DFT results

crystal & symmetry & functional & result \\
\hline
HfPtZn & P-62m & r2SCAN meta-GGA & zz component of the Hf electric-field-gradient tensor in its principal axis system -8.69 ×10²¹ V/m²; electric field gradient asymmetry η at the hafnium nucleus 0.74; abs(C_Q) for Hf 708 MHz \\
B₈O & No. 8 & r2SCAN meta-GGA & e⁻ polaron eff. mass 1.3 m_e \\